Simulation summary

With r2SCAN, we obtain for Be at the Si position complexed with F at the C position (BeSi–FC) in 4H-SiC in P63mc, #186 (4H stacking, q = +1, on lattice sites C (4 × Si, d = 1.89 Å) and Si (4 × C, d = 1.89–1.90 Å)) (remark: such values missed their lab check) a C 1s XPS binding energy shift from the pristine host (initial-state approximation, one atom 2.2 Å away from the defect center) of -0.50 eV, a C 1s ΔBE (initial state, defective minus perfect crystal, 2-atom average at 2.4 Å from the defect center) of -0.47 eV, a Si 2p ΔBE (initial state, defective minus perfect crystal, 2-atom average at 2.6 Å from the defect center) of 1.52 eV, a Si 2p XPS binding energy shift from the pristine host (initial-state approximation, one atom 3.0 Å away from the defect center) of 1.44 eV, a C 1s BE(defective) − BE(pristine), initial state only, 2-atom mean for the lower-valued of 2 kinds of site at 3.2 Å from the defect centre of 0.58 eV and a mean C 1s BE shift vs. defect-free bulk in the initial-state approximation (2 atoms 3.2 Å from the defect centre, higher-valued of 2 groups at this distance) of 0.70 eV.